Simulation summary

formula & space group & method & bulk modulus [GPa] \\
\hline
Ni5SiAs & P4/mmm & GGA-PBEsol & 206 \\
BiNb$_6$Sb & Pm$\bar{3}$ & r²SCAN & 175 \\
Zn$_3$Mg$_2$S$_4$Se & I$\bar{4}$m2 & PBE0 & 66 \\
MgMn3STe3 & C2 & r²SCAN & 42 \\